First-principles data

## MnV (Pm-3m, no. 221)
PBEsol results
remark: doubtful: the average over energy may be far from the value at the Fermi level itself, and can even change the other way
electronic DOS in a window of about ±0.4 eV centered on the Fermi energy: 0.511 states/eV per atom

## VNbTa4C4 (C2/m, no. 12)
LDA results
electronic DOS in a window of about ±0.4 eV centered on the Fermi energy: 0.381 states/eV per atom

## Mo2WNbSe8 (Pmm2, no. 25)
vdW-DF results
electronic DOS in a window of about ±0.4 eV centered on the Fermi energy: 0.284 states/eV per atom

## Nb2CN (P-3m1, no. 164), neutral interstitial N, 36-atom cell
PBEsol results
electronic DOS in a window of about ±0.4 eV centered on the Fermi energy: 0.382 states/eV per atom

## AlB2-type TaB2 (P6/mmm, no. 191), under +0.75% of biaxial strain in the (0001) plane
LDA results
electronic DOS in a window of about ±0.4 eV centered on the Fermi energy: 0.323 states/eV per atom

## Sc5N4P (R-3m, no. 166), C atom occupying a N lattice site (site 1 of 2), 1 in 16
r2SCAN+D3(BJ)-ATM results
electronic DOS in a window of about ±0.4 eV centered on the Fermi energy: 0.142 states/eV per atom

## MgYAg (P31m)
LDA results
electronic DOS in a window of about ±0.4 eV centered on the Fermi energy: 0.875 states/eV per atom

## TiCr3Al2C2 (P3m1)
PBEsol results
electronic DOS in a window of about ±0.4 eV centered on the Fermi energy: 0.683 states/eV per atom